Computed values

We ran ωB97M-V/SMD//B3LYP-D4 on the aqueous cleavage of the Si-Ge bond of Si(SiH3)2(OH)-GeH3 (a cluster model of SiGe) by F⁻ (3 further explicit waters, etchant at 1 mol/L, associative path) (remark: this method missed its lab check; no saddle was found, so a constrained structure stands in for it) and found that its electronic energy of the second transition state (Si–Ge bond breaking) with respect to the isolated reactants is -44.7 kJ/mol.

When the ligand-loss step in which adsorbed Cu(P(CH3)3) sheds its P(CH3)3 ligand, which stays adsorbed, leaving Cu*, on η2-CuAl(001) terminated by both Al and Cu (axes b < c < a) is calculated with rev-vdW-DF2 (remark: this method missed its lab check), the intrinsic activation energy of the surface step, from the adsorbed reactant is 0.83 eV.

When polar o-ZrO2 with 6.25% of the cations replaced by Ga and 1.56% of the O sites left vacant as compensation ((001) film at 0% biaxial strain, one quasi-random Zr30Ga2O63 cell, uniform polarization reversal through the tetragonal structure) is calculated with r²SCAN+rVV10 (remark: not checked against measurements; the reversed state isn't stable), the energy barrier to attain the tetragonal phase is 10.8 meV per formula unit.

When the removal of one surface atom as ZnCl2(g) on otherwise bare amorphous InGaZnO4 slab carrying 12.0 adsorbed HCl per nm² (1.16 nm² cell) is calculated with RPBE//r²SCAN+rVV10 (remark: not checked against measurements; a rebuilt layer, which a real surface needn't reach; an upper bound; one patch of a glass that a learned potential made), the energy required for removal at the least strongly held site found, any ligands being taken from the surface is 1.05 eV.